At the MS1 level, Ba2CaZn3O3S3 (R3, no. 146) shows a calculated electronic band gap of 2.94 eV. According to PBEsol+DMFT, Ni2SnIn (P4/mmm, no. 123) has a calculated electronic band gap of 0.00 eV.